Simulation summary

compound, case, theory, remark, barrier height from the separately adsorbed reactants [eV]
the reaction Ru(C2H5)Cp(CO)2* + H* → Ru(C2H5)(CO)2* + CpH* on Ru(10-15), -, rev-vdW-DF2, "this method missed its lab check; only an estimate, as no saddle converged", 1.73
formation of CH3CH(CH3)CH3* and TiCl3* from Ti(CH3CH(CH2)CH3)Cl3* and H* on the Al termination of Al3Ti(110), -, r2SCAN+rVV10//rev-vdW-DF2, the same calculation in rev-vdW-DF2 missed its lab check, 0.81
reaction of adsorbed MoNCl3 with adsorbed H to produce adsorbed MoNCl2 and HCl on the Mo/N-terminated (001) surface of β-Mo2N, -, r2SCAN+rVV10//rev-vdW-DF2, "the same calculation in rev-vdW-DF2 missed its lab check; the program warned about an electronic state; only an estimate, as no saddle converged", 2.37
H2O* + Cl* -> HCl* + OH* on Rh (111), -, optB88-vdW//rev-vdW-DF2, "the same calculation in rev-vdW-DF2 missed its lab check; only an estimate, as no saddle converged; the top lies below the separated reactants or products", 1.38
the reaction tmeda* + O* → CH3N(CH3)CH2CHN(CH3)CH3* + OH* on Ni(111), tmeda: tetramethylethylenediamine, RPBE//rev-vdW-DF2, -, 1.61
C2H4* + O* -> CH2CH* + OH* on Mo (321), -, rev-vdW-DF2, this method missed its lab check, 1.28
the reaction AlH3Cl* + RhCl2* → AlH2Cl* + RhHCl2* on Al/Rh-terminated RhAl(110), -, r2SCAN+rVV10//rev-vdW-DF2, "the same calculation in rev-vdW-DF2 missed its lab check; only an estimate, as no saddle converged; further bonds break past the saddle", 0.75
PtCl2* + H* → PtCl* + HCl* on the Si-terminated PtSi(011) surface (b < a < c), -, rev-vdW-DF2, "this method missed its lab check; the saddle is only one stage's, and another may be higher; DFT didn't follow the whole path", 1.50
the reaction C2H5* + O* → C2H4* + OH* on Ir(211), -, rev-vdW-DF2, this method missed its lab check, 1.43
the reaction H2O* + Cl* → HCl* + OH* on Si-terminated Mo5Si3(110), -, RPBE//rev-vdW-DF2, -, 0.79
the reaction WF6* + BH2* → WF5* + BH2F* on W(110), -, rev-vdW-DF2, "this method missed its lab check; an adsorbed state has a lower form, perhaps behind a barrier; the path may rise further; only an estimate, as no saddle converged; further bonds break past the saddle", 0.37
Ir(C2H5)F5* + H* -> IrF5* + C2H6* on Al/Ir-terminated IrAl (110), -, rev-vdW-DF2, "this method missed its lab check; only an estimate, as no saddle converged", 1.09
reaction NH* + O* → OH* + N* on N/Ti-terminated TiN(100), -, RPBE//rev-vdW-DF2, -, 1.67
surface reaction Al(N(CH3)2)3(ads) + ScBr3(ads) → Al(N(CH3)2)3Br(ads) + ScBr2(ads) on Al/Sc-terminated Al3Sc(111), -, RPBE//rev-vdW-DF2, -, 1.28
the reaction TiBr4* + AlCl3* → AlBrCl3* + TiBr3* on Al-terminated γ-TiAl(110), -, r2SCAN+rVV10//rev-vdW-DF2, "the same calculation in rev-vdW-DF2 missed its lab check; close to its periodic image, so may depend on the cell's size; the slab's lower magnetic state isn't used; further bonds break past the saddle", 0.93
the reaction HCl* + O* → OH* + Cl* on Mo/Si-terminated tetragonal MoSi2(110), -, rev-vdW-DF2, this method missed its lab check; the saddle has no imaginary mode on a rigid slab, 0.18
the reaction H2* + Br* → HBr* + H* on Si-terminated Mo3Si(110), -, r2SCAN+rVV10//rev-vdW-DF2, the same calculation in rev-vdW-DF2 missed its lab check, 1.23
reaction TaF* + H* → Ta* + HF* on Si-terminated TaSi2(10-12), -, r2SCAN+rVV10//rev-vdW-DF2, "the same calculation in rev-vdW-DF2 missed its lab check; only an estimate, as no saddle converged; the top lies below the separated reactants or products", 2.80
the reaction H2O* + Cl* → HCl* + OH* on Si-terminated tetragonal WSi2(112), -, optB88-vdW//rev-vdW-DF2, the same calculation in rev-vdW-DF2 missed its lab check; a lower minimum lies just before the saddle, 0.27
"dehydrogenation of NH3* to NH2* by adsorbed N,N'-dimethylacetamidinate to form the adsorbed amidine on Cu(111)", "HMe-amd: N,N'-dimethylacetamidine, Me-amd: N,N'-dimethylacetamidinate", optB88-vdW//rev-vdW-DF2, the same calculation in rev-vdW-DF2 missed its lab check, 0.73